Calculated properties

crystal  case  method  average nearest-neighbor distance [Å]  distance between the outermost atomic planes [Å]  mean distance between the bismuth site and the 6 closest atoms [Å]
BiCl3  isolated sheet, at the lattice parameters of YCl3  PBEsol  2.714  3.138  2.714